Computed values

reaction Co(tmeda)Cl2* → Co(CH3N(CH3)CH2CHN(CH3)CH3)Cl2* + H* on Si-terminated CoSi2(111), tmeda: tetramethylethylenediamine by harmonic transition-state theory on RPBE//rev-vdW-DF2 (remark: the path may rise further; the barrier may be too low, as DFT didn't follow the whole path; only an estimate, as no saddle converged) -> base-10 logarithm of the forward reaction rate constant in s⁻¹ at 200 °C -12.1, base-10 logarithm of the forward reaction rate constant in s⁻¹ at 300 °C -8.2, base-10 logarithm of the forward reaction rate constant in s⁻¹ at 400 °C -5.4, log10 of the probability of reaction per surface impingement from the gas at 300 °C -23.5
Al(CH$_3$)$_2$* + MoCl$_5$* → Al(CH$_3$)$_2$Cl* + MoCl$_4$* on Mo(111) by harmonic transition-state theory on RPBE//rev-vdW-DF2 (remark: a lower minimum lies just before the saddle; no saddle was found on the path; further bonds break past the saddle) -> log10 of the site-normalized forward rate constant in s⁻¹ at unit coverages, 200 °C 10.9, log10 of the site-normalized forward rate constant in s⁻¹ at unit coverages, 300 °C 11.3, log10 of the site-normalized forward rate constant in s⁻¹ at unit coverages, 400 °C 11.5
CH$_2$NH(a) → CH$_2$(a) + NH(a) on the rhodium (111) surface by harmonic transition-state theory on RPBE//rev-vdW-DF2 -> base-10 logarithm of the forward reaction rate constant in s⁻¹ at 200 °C -0.2, base-10 logarithm of the forward reaction rate constant in s⁻¹ at 300 °C 2.3, base-10 logarithm of the forward reaction rate constant in s⁻¹ at 400 °C 4.0, log₁₀(k_−1/s⁻¹), reverse step, per site with θ = 1 for each reacting adsorbate, T = 300 °C -0.7, log10 of the probability of reaction per surface impingement from the gas at 300 °C -8.9
acac_ad + CH$_3$OH_ad → Hacac_ad + CH$_3$O_ad on the (0001) surface of Co, Hacac: acetylacetone (enol), acac: acetylacetonate by harmonic transition-state theory on optB88-vdW//rev-vdW-DF2 (remark: the same calculation in rev-vdW-DF2 missed its lab check on barriers) -> log10 of the site-normalized forward rate constant in s⁻¹ at unit coverages, 200 °C 9.2, log10 of the site-normalized forward rate constant in s⁻¹ at unit coverages, 300 °C 9.6, log10 of the site-normalized forward rate constant in s⁻¹ at unit coverages, 400 °C 9.9, log₁₀(k_−1/s⁻¹), reverse step, per site with θ = 1 for each reacting adsorbate, T = 300 °C 9.5